Relaxed structures from a DFT study of these cases, among others:
- the reaction 1/2 Cl2(g) → Cl(surface) on initially bare Co(0001), after adsorbing 1.6 Cl per nm²
- the reaction Cl(g) → Cl(surface) on initially bare Co(0001), after adsorbing 1.6 Cl per nm²
- the reaction HCl(g) → Cl(surface) + 1/2 H2(g) on initially bare Co(0001), after adsorbing 1.6 Cl per nm²
- the removal of one surface atom as Co(g) on initially bare Co(0001), after adsorbing 1.6 Cl per nm²
- the removal of one surface atom as Co(g) on bare Co(0001)
- the reaction 1/2 Cl2(g) → Cl(surface) on initially bare Co(0001), after adsorbing 4.8 Cl per nm²
- the reaction Cl(g) → Cl(surface) on initially bare Co(0001), after adsorbing 4.8 Cl per nm²
- the reaction HCl(g) → Cl(surface) + 1/2 H2(g) on initially bare Co(0001), after adsorbing 4.8 Cl per nm²

They can include metastable forms and reference structures, such as a clean host or a free molecule. Learned potentials proposed many of the starting structures, and made any amorphous part.

The starting surface (Co60, net moment 106.9 μB), relaxed in r2SCAN+rVV10 with the first 24 atoms held:
60
Lattice="8.5332 0 0 -4.2666 7.39 0 0 0 28" pbc="T T F"
Co 2.844 0 2
Co 7.111 0 2
Co 0.711 1.232 2
Co 4.978 1.232 2
Co -1.422 2.463 2
Co 2.844 2.463 2
Co 0.711 3.695 2
Co 4.978 3.695 2
Co -1.422 4.927 2
Co 2.844 4.927 2
Co -3.555 6.158 2
Co 0.711 6.158 2
Co 1.422 0 4.002
Co 5.689 0 4.002
Co -0.711 1.232 4.002
Co 3.556 1.232 4.002
Co 1.422 2.463 4.002
Co 5.689 2.463 4.002
Co -0.711 3.695 4.002
Co 3.555 3.695 4.002
Co -2.844 4.927 4.002
Co 1.422 4.927 4.002
Co -0.711 6.158 4.002
Co 3.555 6.158 4.002
Co 2.843 0 6.008
Co 7.11 0 6.009
Co 0.711 1.232 6.008
Co 4.976 1.231 6.008
Co -1.422 2.463 6.009
Co 2.845 2.464 6.009
Co 0.712 3.695 6.009
Co 4.978 3.695 6.008
Co -1.422 4.925 6.008
Co 2.845 4.928 6.008
Co -3.555 6.158 6.008
Co 0.711 6.158 6.008
Co 3.555 1.234 8.049
Co 5.686 2.465 8.049
Co 3.554 3.698 8.049
Co 1.421 4.928 8.049
Co 5.686 4.929 8.049
Co -0.713 6.162 8.049
Co 1.42 0.003 8.052
Co 5.687 0.002 8.05
Co -0.712 1.233 8.051
Co 1.418 2.465 8.051
Co -0.713 3.699 8.05
Co 3.553 6.16 8.05
Co 2.843 0.002 9.983
Co 7.112 0.002 9.985
Co 0.709 1.233 9.985
Co 4.977 1.233 9.984
Co 2.844 2.466 9.984
Co 7.109 2.466 9.982
Co 0.709 3.697 9.984
Co 4.977 3.696 9.983
Co -1.423 4.929 9.984
Co 2.841 4.928 9.983
Co -3.557 6.16 9.984
Co 0.709 6.16 9.982

The surface at one coverage (ClCo60, net moment 107.3 μB), relaxed in r2SCAN+rVV10 with the first 24 atoms held:
61
Lattice="8.5332 0 0 -4.2666 7.39 0 0 0 28" pbc="T T F"
Co 2.844 0 2
Co 7.111 0 2
Co 0.711 1.232 2
Co 4.978 1.232 2
Co -1.422 2.463 2
Co 2.844 2.463 2
Co 0.711 3.695 2
Co 4.978 3.695 2
Co -1.422 4.927 2
Co 2.844 4.927 2
Co -3.555 6.158 2
Co 0.711 6.158 2
Co 1.422 0 4.002
Co 5.689 0 4.002
Co -0.711 1.232 4.002
Co 3.556 1.232 4.002
Co 1.422 2.463 4.002
Co 5.689 2.463 4.002
Co -0.711 3.695 4.002
Co 3.555 3.695 4.002
Co -2.844 4.927 4.002
Co 1.422 4.927 4.002
Co -0.711 6.158 4.002
Co 3.555 6.158 4.002
Co 2.838 0.002 6.004
Co 0.713 1.236 6.013
Co 4.979 1.225 6.004
Co -1.418 2.459 6.004
Co 2.849 2.468 6.004
Co 0.713 3.701 6.004
Co 4.98 3.691 6.013
Co -1.428 4.925 6.004
Co 2.848 4.932 6.017
Co 0.706 6.158 6.013
Co 4.971 6.158 6.017
Co 2.848 7.384 6.017
Co 3.555 1.232 8.023
Co 1.42 2.459 8.034
Co 5.686 2.468 8.034
Co -0.711 3.695 8.023
Co -0.706 6.158 8.034
Co 7.817 1.22 8.059
Co 3.551 3.707 8.059
Co 1.434 4.928 8.059
Co 5.681 4.936 8.059
Co 3.555 6.158 8.114
Co -2.852 7.38 8.059
Co 1.434 7.388 8.059
Co 2.849 0.006 9.963
Co 4.97 1.233 9.963
Co 0.723 1.253 9.967
Co -1.419 2.471 9.963
Co 2.847 2.456 9.963
Co 0.703 3.694 9.963
Co 4.99 3.674 9.967
Co -1.417 4.921 9.963
Co 0.686 6.158 9.967
Co 7.086 0.043 10.07
Co 2.819 4.883 10.07
Co -3.506 6.158 10.07
Cl 3.555 6.158 11.885

The surface at one coverage (Cl3Co60, net moment 107.8 μB), relaxed in r2SCAN+rVV10 with the first 24 atoms held:
63
Lattice="8.5332 0 0 -4.2666 7.39 0 0 0 28" pbc="T T F"
Co 2.844 0 2
Co 7.111 0 2
Co 0.711 1.232 2
Co 4.978 1.232 2
Co -1.422 2.463 2
Co 2.844 2.463 2
Co 0.711 3.695 2
Co 4.978 3.695 2
Co -1.422 4.927 2
Co 2.844 4.927 2
Co -3.555 6.158 2
Co 0.711 6.158 2
Co 1.422 0 4.002
Co 5.689 0 4.002
Co -0.711 1.232 4.002
Co 3.556 1.232 4.002
Co 1.422 2.463 4.002
Co 5.689 2.463 4.002
Co -0.711 3.695 4.002
Co 3.555 3.695 4.002
Co -2.844 4.927 4.002
Co 1.422 4.927 4.002
Co -0.711 6.158 4.002
Co 3.555 6.158 4.002
Co 2.839 0.004 6.014
Co 0.709 1.235 6.005
Co 4.977 1.225 6.014
Co 2.85 2.466 6.014
Co 7.108 2.459 6.002
Co 0.716 3.695 6.002
Co 4.981 3.695 6.004
Co -1.425 4.931 6.002
Co 2.85 4.924 6.014
Co -3.557 6.165 6.014
Co 0.709 6.155 6.005
Co 2.839 7.386 6.014
Co 7.827 1.221 8.044
Co 1.429 2.454 8.044
Co 5.677 2.462 8.044
Co -0.711 3.695 8.004
Co 1.429 4.936 8.044
Co 5.677 4.928 8.044
Co -0.706 6.169 8.044
Co 5.691 0.004 8.063
Co 3.555 1.232 8.076
Co 3.551 3.695 8.063
Co 3.555 6.158 8.076
Co -2.842 7.386 8.063
Co -1.413 2.48 9.93
Co 0.692 3.695 9.93
Co -1.413 4.91 9.93
Co 7.129 0.009 10.02
Co 0.689 1.27 10.021
Co 4.977 1.252 10.02
Co 2.827 2.453 10.02
Co 5.022 3.695 10.021
Co 2.827 4.937 10.02
Co 0.689 6.12 10.021
Co 4.977 6.138 10.02
Co -1.405 7.381 10.02
Cl 1.416 0.01 11.862
Cl 3.567 3.695 11.862
Cl 1.416 7.38 11.862

The surface at one coverage (Cl4Co60, net moment 108 μB), relaxed in r2SCAN+rVV10 with the first 24 atoms held:
64
Lattice="8.5332 0 0 -4.2666 7.39 0 0 0 28" pbc="T T F"
Co 2.844 0 2
Co 7.111 0 2
Co 0.711 1.232 2
Co 4.978 1.232 2
Co -1.422 2.463 2
Co 2.844 2.463 2
Co 0.711 3.695 2
Co 4.978 3.695 2
Co -1.422 4.927 2
Co 2.844 4.927 2
Co -3.555 6.158 2
Co 0.711 6.158 2
Co 1.422 0 4.002
Co 5.689 0 4.002
Co -0.711 1.232 4.002
Co 3.556 1.232 4.002
Co 1.422 2.463 4.002
Co 5.689 2.463 4.002
Co -0.711 3.695 4.002
Co 3.555 3.695 4.002
Co -2.844 4.927 4.002
Co 1.422 4.927 4.002
Co -0.711 6.158 4.002
Co 3.555 6.158 4.002
Co 2.845 0.001 6.009
Co 7.112 0.001 6.009
Co 0.71 1.232 6.009
Co 4.977 1.232 6.009
Co -1.422 2.462 6.009
Co 2.845 2.462 6.009
Co 0.712 3.696 6.009
Co 4.978 3.696 6.009
Co -1.423 4.927 6.009
Co 2.843 4.927 6.009
Co -3.555 6.157 6.009
Co 0.712 6.157 6.009
Co -0.711 1.232 8.044
Co 3.556 1.232 8.044
Co -2.844 4.927 8.044
Co 1.422 4.927 8.044
Co 1.422 0 8.056
Co 5.689 0 8.056
Co 1.422 2.463 8.056
Co 5.689 2.463 8.056
Co -0.711 3.695 8.056
Co 3.556 3.695 8.056
Co -0.711 6.158 8.056
Co 3.556 6.158 8.056
Co 0.73 1.232 10.002
Co 4.997 1.232 10.002
Co -1.432 2.48 10.002
Co 2.835 2.48 10.002
Co 0.702 3.679 10.002
Co 4.968 3.679 10.002
Co -1.403 4.927 10.002
Co 2.863 4.927 10.002
Co -3.565 6.175 10.002
Co 0.702 6.175 10.002
Co -1.432 7.374 10.002
Co 2.835 7.374 10.002
Cl -0.711 1.232 11.849
Cl 3.556 1.232 11.849
Cl -2.845 4.927 11.849
Cl 1.422 4.926 11.849

The surface at one coverage (Cl6Co60, net moment 109.2 μB), relaxed in r2SCAN+rVV10 with the first 24 atoms held:
66
Lattice="8.5332 0 0 -4.2666 7.39 0 0 0 28" pbc="T T F"
Co 2.844 0 2
Co 7.111 0 2
Co 0.711 1.232 2
Co 4.978 1.232 2
Co -1.422 2.463 2
Co 2.844 2.463 2
Co 0.711 3.695 2
Co 4.978 3.695 2
Co -1.422 4.927 2
Co 2.844 4.927 2
Co -3.555 6.158 2
Co 0.711 6.158 2
Co 1.422 0 4.002
Co 5.689 0 4.002
Co -0.711 1.232 4.002
Co 3.556 1.232 4.002
Co 1.422 2.463 4.002
Co 5.689 2.463 4.002
Co -0.711 3.695 4.002
Co 3.555 3.695 4.002
Co -2.844 4.927 4.002
Co 1.422 4.927 4.002
Co -0.711 6.158 4.002
Co 3.555 6.158 4.002
Co 7.096 0.024 6.034
Co 0.711 1.232 6.043
Co 4.966 1.22 6.017
Co 2.834 2.444 6.02
Co -1.4 2.464 6.02
Co 0.74 3.696 6.034
Co 4.978 3.695 5.971
Co -1.406 4.923 6.017
Co 2.84 4.942 6.017
Co -3.567 6.177 6.02
Co 0.711 6.158 6.033
Co -1.436 7.364 6.034
Co 3.565 1.233 8.004
Co 5.701 2.448 7.955
Co -0.717 3.702 8.004
Co 3.537 3.692 7.955
Co -2.837 4.944 7.955
Co 3.552 6.149 8.004
Co 1.45 0.035 8.105
Co 7.838 1.189 8.105
Co 1.378 2.47 8.105
Co 1.382 4.933 8.093
Co -0.686 6.19 8.093
Co 1.436 7.352 8.093
Co 4.978 3.695 9.817
Co 5.017 1.254 9.902
Co -1.426 2.487 9.902
Co 2.867 2.455 9.902
Co -1.461 4.949 9.902
Co 2.844 4.882 9.902
Co 4.959 6.143 9.902
Co 2.838 0.023 10.14
Co 0.694 3.678 10.14
Co 2.868 7.384 10.14
Co 0.711 6.158 10.404
Co 0.711 1.232 10.471
Cl 5.62 0.527 11.929
Cl 2.571 1.569 11.942
Cl -0.512 2.674 11.942
Cl 1.913 4.722 11.929
Cl -1.134 5.835 11.929
Cl 4.34 6.841 11.942

The surface at one coverage (Cl9Co60, net moment 104.3 μB), relaxed in r2SCAN+rVV10 with the first 24 atoms held:
69
Lattice="8.5332 0 0 -4.2666 7.39 0 0 0 28" pbc="T T F"
Co 2.844 0 2
Co 7.111 0 2
Co 0.711 1.232 2
Co 4.978 1.232 2
Co -1.422 2.463 2
Co 2.844 2.463 2
Co 0.711 3.695 2
Co 4.978 3.695 2
Co -1.422 4.927 2
Co 2.844 4.927 2
Co -3.555 6.158 2
Co 0.711 6.158 2
Co 1.422 0 4.002
Co 5.689 0 4.002
Co -0.711 1.232 4.002
Co 3.556 1.232 4.002
Co 1.422 2.463 4.002
Co 5.689 2.463 4.002
Co -0.711 3.695 4.002
Co 3.555 3.695 4.002
Co -2.844 4.927 4.002
Co 1.422 4.927 4.002
Co -0.711 6.158 4.002
Co 3.555 6.158 4.002
Co 2.838 0 6.044
Co 0.707 1.22 6.029
Co 4.979 1.243 6.041
Co -1.42 2.467 6.034
Co 2.851 2.465 6.014
Co 2.838 4.939 6.003
Co 0.709 6.163 6.043
Co 4.974 6.15 6.008
Co 0.696 3.712 6.054
Co 4.992 3.69 6.055
Co -1.414 4.924 6.052
Co 2.847 7.389 6.055
Co 1.426 2.463 7.943
Co -0.715 1.245 8.036
Co 3.555 1.196 8.042
Co 3.56 3.722 7.968
Co -2.841 4.964 8.002
Co 3.584 6.14 8.036
Co -0.719 6.152 8.032
Co -2.842 7.387 8.039
Co 1.418 7.383 8.017
Co 5.695 2.433 8.085
Co -0.736 3.677 8.095
Co 1.476 4.916 8.06
Co 2.838 2.527 9.832
Co 0.671 1.373 9.934
Co 4.944 3.72 9.875
Co 0.689 6.149 9.911
Co 2.834 7.386 9.931
Co 0.663 3.741 9.982
Co 4.925 1.238 10.128
Co -1.511 4.891 10.079
Co 2.744 0.009 10.159
Co 2.856 4.968 10.234
Co 7.032 2.461 10.456
Cl -3.645 6.856 11.159
Cl 3.271 1.642 11.826
Cl -0.452 5.977 11.844
Cl 6.305 0.743 11.933
Cl 0.29 2.674 11.936
Cl 5.77 3.914 11.977
Cl 2.628 4.928 12.513
Co 4.43 4.623 13.861
Cl -3.16 6.388 14.546
Cl 4.253 2.836 14.971

The surface at one coverage (Cl12Co60, net moment 101.1 μB), relaxed in r2SCAN+rVV10 with the first 24 atoms held:
72
Lattice="8.5332 0 0 -4.2666 7.39 0 0 0 28" pbc="T T F"
Co 2.844 0 2
Co 7.111 0 2
Co 0.711 1.232 2
Co 4.978 1.232 2
Co -1.422 2.463 2
Co 2.844 2.463 2
Co 0.711 3.695 2
Co 4.978 3.695 2
Co -1.422 4.927 2
Co 2.844 4.927 2
Co -3.555 6.158 2
Co 0.711 6.158 2
Co 1.422 0 4.002
Co 5.689 0 4.002
Co -0.711 1.232 4.002
Co 3.556 1.232 4.002
Co 1.422 2.463 4.002
Co 5.689 2.463 4.002
Co -0.711 3.695 4.002
Co 3.555 3.695 4.002
Co -2.844 4.927 4.002
Co 1.422 4.927 4.002
Co -0.711 6.158 4.002
Co 3.555 6.158 4.002
Co 2.831 0.001 6.039
Co 4.979 1.2 6.005
Co -1.412 2.456 6.026
Co 2.844 2.471 6.01
Co 4.981 3.709 5.973
Co 0.709 1.235 6.053
Co 0.722 3.71 6.062
Co -1.422 4.937 6.051
Co 2.85 4.948 6.059
Co 0.704 6.163 6.092
Co 4.956 6.175 6.068
Co 2.834 7.383 6.065
Co 5.622 2.474 7.882
Co 3.555 3.693 7.948
Co 7.806 1.22 8.045
Co 3.57 1.252 7.961
Co 1.457 2.444 8.01
Co -0.74 3.674 8.03
Co 5.66 4.912 7.97
Co 1.444 0.006 8.054
Co 5.703 0.036 8.12
Co 1.449 4.935 8.086
Co -0.72 6.189 8.084
Co 3.56 6.168 8.175
Co 6.798 2.348 9.894
Co 0.57 1.247 10.007
Co 0.689 3.712 9.953
Co -1.394 4.893 9.96
Co 0.641 6.09 10.014
Co -3.416 6.197 10.023
Co 2.831 0.264 10.089
Co 2.977 4.724 10.122
Co 2.814 7.204 10.342
Cl 5.228 3.939 10.876
Cl 2.3 2.521 11.156
Cl 4.843 0.615 11.255
Cl -0.8 1.547 11.881
Cl -0.097 4.762 11.89
Cl 2.977 5.794 12.341
Cl -2.434 6.855 12.638
Cl 5.531 3.353 13.897
Co 4.06 7.376 14.029
Co -2.186 5.384 14.4
Cl 0.931 1.966 14.565
Co -1.163 2.65 15.035
Cl 6.429 0.575 15.224
Cl -0.49 4.744 15.729
Cl 4.8 6.139 15.807
